| compound | system | method | remark | result |
|---|---|---|---|---|
| SiHCl3 adsorbed on the Si-terminated NiSi2(111) surface | - | rev-vdW-DF2 | - | Cl-Si bond length within the adsorbate 2.05 Å; Si-H bond length within the adsorbate 1.48 Å |
| surface-bound SiCl2I2 on (10-11)-oriented hexagonal MoSi2 with silicon termination | - | rev-vdW-DF2 | - | Cl-Si bond length within the adsorbate 2.05 Å; longest Si-I bond length within the adsorbate 2.46 Å |
| SiH2Cl2 on the Ni/Si-terminated NiSi(111) surface at an initial Si adatom coverage of 2.6 nm⁻² | lateral cell area: 1.16 nm² | rev-vdW-DF2 | - | Cl-Si bond length within the adsorbate 2.06 Å; Si-H bond length within the adsorbate 1.48 Å |
| SiCl2I2 adsorbed on the Si-terminated CoSi2(111) surface | - | rev-vdW-DF2 | - | Cl-Si bond length within the adsorbate 2.05 Å; Si-I bond length within the adsorbate 2.45 Å |
| SiH2Cl2/TiSi2(021) adsorption system (C49 phase, Si outermost layer, axes ordered a < c < b) | - | rev-vdW-DF2 | some starts fell apart, so it may be short-lived | Cl-Si bond length within the adsorbate 2.06 Å; Si-H bond length within the adsorbate 1.48 Å |